According to RPBE, diffusion of Nb along the fcc Ir Σ5 (210)[001] symmetric tilt GB (remark: the same calculation in r2SCAN missed its lab check) has an activation energy for migration of the Nb–vacancy pair on Ir sites along [001] of 1.74 eV, an energy barrier for Nb interstitial or interstitialcy migration along [001] of 1.84 eV and an energy barrier for Nb interstitial or interstitialcy migration along [1-20] of 2.15 eV.